Simulation summary

When an ordered monolayer of the thiol C18H38S (R-SH → RS* + ½ H2, R = octadecyl) on clean TiN(100) surface (coverage 3.74 molecules nm⁻², 1 per surface cell) is calculated with optB88-vdW on rev-vdW-DF2 geometries (remark: this kind of calculation missed its lab check; such changes were mostly too negative; noisy by about 0.05 eV), the ΔΦ is 1.38 eV.

We ran r2SCAN on r2SCAN+rVV10 geometries on a Cl atom (in BCl2; bonded to B, and to Ru of the surface; one of 2 alike) of the adsorbed product of the step BCl3 → BCl2* + Cl* on pristine ruthenium (0001) substrate (adsorbed at an areal density of 0.99/nm²) (remark: the product may have lower forms) and found that its Bader atomic charge q(Cl) in the electronic ground state is -0.61 e, its Bader charge of Cl with the core hole (hole charge included) is -0.06 e and its adsorbate Bader electron gain in the core-hole state (overstates charge transfer) is 0.68.

We ran PBE0-D3(BJ)//ωB97X-D3(BJ) on the reactant complex of the gas-phase protolysis MoO2Cl2 + HN(CH3)2 → MoO2(N(CH3)2)Cl + HCl (singlet spin state) (remark: not checked against measurements) and found that its ΔH_298 with respect to the isolated reactants is -90.0 kJ mol⁻¹.

When the reaction SiH2(g) → SiH2* (addition to dangling bonds; the Si atom bridges the two sites) at the two atoms of one dimer (bare Ge and bare Ge) on 2×1-reconstructed Ge(001), otherwise Cl-terminated (2.56 nm² surface cell) is calculated with rev-vdW-DF2//r2SCAN+rVV10 (remark: not checked against measurements; a structure isn't fully relaxed), the E(product) − E(separated reactants) is -2.79 eV.

We ran HSE06 ΔSCF on r2SCAN+rVV10 geometries on a surface F atom (bonded to Al of the adsorbate; 1.2 Å below the adsorbate-free surface's top heavy atom) beside reacted AlMe2(OiPr) (turned into C5H13AlFO (with F from the slab, on Si)) on F-terminated Si(100)-(2×1) (one F per dimer atom) (adsorbed at an areal density of 0.85/nm²) (remark: its lab check passed, but had no case like this; other products may be lower) and found that its EB(F 1s) (adsorbate-free surface E_vac = 0, calibrated to one experimental line) is 690.45 eV.

We ran r2SCAN+rVV10 on AlCl3 adsorbed on fluorinated bixbyite Y2O3(111), with 9.3 F per nm² (coverage 0.52 per nm², intact) (remark: not checked against measurements; one of several forms of this termination; counts from the monomer, though the vapour can be largely dimers) and found that its E_slab+ads − E_slab − E_ads,free is -3.29 eV.

When isopropoxodimethylaluminium adsorbed on a-HfO2 (6.7 OH/nm²) (1.19 nm² supercell) is calculated with transition-state theory on r2SCAN+rVV10 (remark: not checked against measurements; includes a rearrangement of the surface; one patch of a glass that a learned potential made), the Arrhenius activation energy of molecular desorption at 250 °C is 2.64 eV, the log10 of the attempt frequency for molecular desorption in s⁻¹ at 250 °C is 20.9, the lg(k_des/s⁻¹), molecular desorption, T = 150 °C is -10.6, the lg(k_des/s⁻¹), molecular desorption, T = 250 °C is -4.5, the lg(k_des/s⁻¹), molecular desorption, T = 350 °C is -0.5 and the lg(k_des/s⁻¹), molecular desorption, T = 450 °C is 2.4.

When Si-doped polar orthorhombic (Pca2_1) HfO2 with Si on 6.25% of cation sites, the dopants filling adjacent cation planes normal to the polar phase's c axis in turn (Hf30Si2O64 supercell, cell shape and volume relaxed to zero stress) is calculated with r2SCAN+rVV10 (remark: not checked against measurements), the tr(ε∞)/3 is 4.61.

When the aqueous cleavage of the Si-O bond of Si(OH)F2-OSiH3 (a cluster model of SiO2) by HCl (3 further explicit waters, etchant at 1 mol/L, its parts already together, associative path) is calculated with r2SCAN-D4/SMD//B3LYP-D4 (remark: this method missed its lab check), the Δ‡G at 25 °C (greatest increase from the reactants or any preceding local minimum) is 89.0 kJ mol⁻¹ and the log10 of the reaction rate per bond in 1/s from the Eyring equation at 25 °C with the preassociated etchant complex at 1 M is -2.8.

When a substitutional Os impurity at the Ga site in InGaZnO4 (IGZO) (P2/m, #10) (Ga and Zn ordered in rows, charge +2, spin 1/2, about Cs symmetry, nucleus: Os with 5 O at 1.82 to 2.06 Å, part of the defect and with the most spin) is calculated with DD-PBE0 on HSE06 geometries (remark: transition-metal guests' couplings missed their lab check; much of the isotropic part may be the PAW potential's error; the PAW potential made test molecules' isotropic parts too large; the orbital term is left out, and may be large; the isotropic part lacks core polarization), the isotropic hyperfine interaction constant for the osmium-189 nucleus is -361 MHz.

We ran PBEsol on HSE06 geometries on a vacancy of C next to a vacancy of C in 4H-SiC (P63mc) (4H polytype, charge -1, spin 1/2, on the quasi-cubic site of C and the quasi-cubic site of C, about C1 symmetry, nucleus: Si with 3 C at 1.88 to 1.89 Å, with the most spin) (remark: the isotropic part lacks core polarization) and found that its ²⁹Si Fermi contact term is -332 MHz and its ²⁹Si anisotropic HFCC A_aniso (A∥ = A_iso + 2A_aniso) is -37.3 MHz.

We ran r2SCAN+rVV10 on the reaction O-H* + Ru(dmpd)2 → O-Ru(dmpd)* + Hdmpd (Ru(dmpd)2 = bis(2,4-dimethylpentadienyl)ruthenium) on hydroxylated monoclinic ZrO2(-111), with 4.5 bridging OH per nm² (1.33 nm² cell) and found that its Ru-O distance of the bond formed in the reaction, in the product geometry is 1.90 Å.

We ran DFT-r2SCAN on Ru on Y's site in YAl3N4 (Cm) (an ordered alloy) (remark: this charge state isn't settled) and found that its net atomic charge of Ru from Bader analysis, defect charge state +3 is 1.53 e, its net atomic charge of Ru from Bader analysis, defect charge state -1 is 0.66 e and its net atomic charge of Ru from Bader analysis, defect charge state -2 is 0.33 e.

When K3Au5In (Imma, #74) (r2SCAN cell and atomic positions, with b > c > a) is calculated with DFT-r2SCAN, the Sharvin conductance per unit area through the (111) plane is 0.218 ×10¹⁵ S/m².

When wurtzite-structure GaN containing 4.17 at.% beryllium and 4.17 at.% tin relative to total cations (no applied stress, one SQS realization with cell contents Ga44Be2Sn2N48, uniformly poled (one domain)) is calculated with r2SCAN+rVV10, the clamped-ion piezoelectric constant e33 is -0.85 C/m2, the relaxed-ion minus clamped-ion piezoelectric constant e33 is 1.64 C/m2 and the C33 (clamped-ion) is 462 GPa.

When the V–Zn pair (neutral atoms, isolated) (lowest-energy electronic solution found, classical scattering integral over the repulsive part of the pair potential, energy as ECM) is calculated with scalar-relativistic CCSD(T) (remark: not checked against measurements; less sure, as one determinant describes the pair poorly), the σMT(E = 100 eV) is 3.47 Å², the σMT(E = 300 eV) is 2.05 Å², the σMT(E = 1000 eV) is 1.06 Å² and the σMT(E = 3000 eV) is 0.554 Å².

We ran HSE06 + transition-state theory with a kT/h prefactor on a Si dangling bond (backed by three Si, a centre of the Pb family) near the interface of interface model 2 of SiO2 on Si(001) (1.2 Å into the Si from interface 2, total charge 0, reaction: Si-H + H′2 → Si-H′ + HH′) (remark: one path at one site in one model; this method missed its lab check) and found that its log10 of the ZPE-corrected reverse rate constant in s⁻¹ at 125 °C is -18.0 and its log10 of the ZPE-corrected reverse rate constant in s⁻¹ at 400 °C is -5.2.

We ran r2SCAN with semicore states on an O atom (bonded to 1 In, 1 Ga and 1 Zn at 1.86 to 2.20 Å) in non-crystalline In–Ga–Zn oxide with [In]:[Ga]:[Zn] = 3:1:2 (undefected host, quenched structure no. 4) (remark: such values missed their lab check; a learned potential made the glass) and found that its ¹⁷O quadrupole coupling constant (C_Q) is 5.44 MHz.

When the gas-phase dissociation Si(allyl)H3⁺ → Si(allyl)H2 + H⁺ is calculated with ωB97M-V//ωB97X-D3(BJ) (remark: not checked against measurements), the energy change on dissociation at 0 K is 8.60 eV.

We ran harmonic transition-state theory on r2SCAN+rVV10//rev-vdW-DF2 on Pt(CH2CHCH)* → Pt* + CH2CHCH* on the Si-terminated PtSi(011) surface (b < a < c) (remark: the same calculation in rev-vdW-DF2 missed its lab check on barriers) and found that its log10(kf/s⁻¹) at 200 °C is 10.9, its log10(kf/s⁻¹) at 300 °C is 11.3, its log10(kf/s⁻¹) at 400 °C is 11.6 and its base-10 logarithm of the per-site reverse rate constant in s⁻¹ at 300 °C and unit coverages is 11.3.

We ran DFT-r2SCAN on SiGe (F-43m) with Al on 6.25% of the Ge sites (1.5×10²¹ cm⁻³) (ordered alloy, periodic array of neutral dopants, at the undoped r2SCAN lattice, no spin-orbit coupling) (remark: not checked against measurements) and found that its E_VBM − EF of the pure host at equal hole concentration with a homogeneous compensating background charge is 0.448 eV.

We ran r2SCAN+rVV10 on polar orthorhombic (Pca21) Hf0.5Zr0.5O2 with V on 12.5% of the cation sites and N on 6.25% of the anion sites (fully relaxed, one Hf14Zr14V4O60N4 special quasirandom structure (SQS), single-domain, x_1 along the long axis and x_3 along P, with P referenced to fluorite) (remark: not checked against measurements; uncertain, as one strain is very soft) and found that its d33 is -3.0 pm/V, its d31 is -11.1 pm/V, its d32 is -1.5 pm/V, its d15 is -12.5 pm/V and its d24 is 7.3 pm/V.

When sphalerite-type Al0.67Sc0.33N with 2.08% Be occupancy of the cation sites and 2.08% O occupancy of the anion sites (σ = 0, single SQS configuration, Al31Sc16BeN47O) is calculated with DFT-r2SCAN (remark: the same calculation in HSE06 missed its lab check), the theoretical E_gap (counting any defect levels) is 3.26 eV.

We ran CCSD(T)//ωB97X-D3(BJ) on the Cr⁻ + I channel of DEA to gaseous CrI (remark: not checked against measurements; includes a large, rough spin-orbit shift) and found that its thermochemical threshold at 0 K is 2.02 eV.